DFT results

Within r2SCAN on HSE06 geometries, Mn_Ti in rutile TiO₂ (space group P4₂/mnm) (charge 0, spin 3/2, about D2h symmetry, nucleus: Ti with 6 O at 1.93 to 1.99 Å, 2.93 Å from the atom with the most spin, mean of 2 alike) (remark: hardly checked against measurements for such a metal; in a test radical the isotropic part was over 25% off the all-electron value) is found to have an isotropic part of the ⁴⁷Ti hyperfine tensor of -2.44 MHz and a ⁴⁷Ti anisotropic hyperfine coupling b (A∥ = a + 2b) of -0.28 MHz.